First-principles data

Compound; Symmetry; System; Method; Result
TaPt; Amm2; -; AM05; electronic DOS in a window of about ±0.2 eV centered on the Fermi energy 0.812 states/eV per atom
Lu3Zr2N4; P-3m1, trigonal; in the Y3Zr2N4 lattice; r²SCAN; bulk resistivity at room temperature 69.3 uOhm cm